Computed values

Li (110)/AlN (11-20), coincidence cell 2
functional: r²SCAN+rVV10 with HSE06 band edges
remark: this method failed a lab check: a barrier's change between two metals on one substrate
electron injection barrier: 2.40 eV
hole injection barrier: 3.24 eV

I4/mmm In(101) on I4/mmm Ba2ZnN2(110)
functional: r²SCAN+rVV10 with HSE06 band edges
remark: this method failed a lab check: a barrier's change between two metals on one substrate
electron injection barrier: 0.00358 eV
hole injection barrier: 1.18 eV

In (001)/monoclinic HfO2 (11-1)
functional: r²SCAN+rVV10 with HSE06 band edges
remark: this method failed a lab check: a barrier's change between two metals on one substrate
electron injection barrier: 1.82 eV
hole injection barrier: 3.84 eV

RuAl (100)/monoclinic HfO2 (11-1)
functional: r²SCAN+rVV10 with HSE06 band edges
remark: this method failed a lab check: a barrier's change between two metals on one substrate
electron injection barrier: 2.14 eV
hole injection barrier: 3.53 eV

Ta2Si/Si (100)
functional: r²SCAN with HSE06 band edges
electron injection barrier: 0.319 eV
hole injection barrier: 0.800 eV

RuO2 (100)/BeTe (110)
functional: r²SCAN+rVV10 with HSE06 band edges
remark: this method failed a lab check: a barrier's change between two metals on one substrate
electron injection barrier: 1.80 eV
hole injection barrier: 0.582 eV

Ir2Si/Ge (110)
functional: r²SCAN with HSE06 band edges
electron injection barrier: 0.664 eV
hole injection barrier: -0.0109 eV

Mo2C/InGaAs2 (110)
functional: r²SCAN with HSE06 band edges
remark: this method failed a lab check: a barrier's change between two contacts on one III–V crystal; this method failed a lab check: a barrier's change between two nitrides or other such compounds on Si or Ge
electron injection barrier: -0.240 eV
hole injection barrier: 0.759 eV

LaCd (100)/SrO (100)
functional: r²SCAN+rVV10 with HSE06 band edges
remark: this method failed a lab check: a barrier's change between two metals on one substrate
electron injection barrier: 1.69 eV
hole injection barrier: 3.08 eV

Fm-3m Co2FeAl(111) on F-43m BAs(111)A, fit 3
functional: r²SCAN+rVV10 with HSE06 band edges
remark: this method failed a lab check: a barrier's change between two metals on one substrate
electron injection barrier: 0.957 eV
hole injection barrier: 0.797 eV

amorphous Ti0.5Y0.5O1.07N0.46 on 4H-SiC
functional: r²SCAN with hybrid band edges
remark: a learned potential made the glass; this method failed a lab check: barrier for electrons
conduction-edge offset (insulator relative to the semiconductor): -0.449 eV

Cr (110)–β-gallia-structured Al2O3 (100) interface
functional: r²SCAN+rVV10 with HSE06 band edges
electron injection barrier: 2.36 eV

Ta(110) on BeAl2O4(100) (olivine structure)
functional: r²SCAN+rVV10 with HSE06 band edges
electron injection barrier: 4.19 eV

Bi (01-12)/monolayer antimonene junction
functional: r²SCAN+rVV10 with HSE06 band edges
remark: this method failed a lab check: a barrier's change between two contacts, against spectra
electron injection barrier: 0.722 eV
hole injection barrier: 0.747 eV

Hf (0001)/SiC2N4 (111)
functional: r²SCAN+rVV10 with HSE06 band edges
remark: this method failed a lab check: a barrier's change between two metals on one substrate
electron injection barrier: 3.13 eV
hole injection barrier: 2.44 eV

Ni (001)–MgGa2O4 (001) interface
functional: r²SCAN+rVV10 with HSE06 band edges
electron injection barrier: 1.55 eV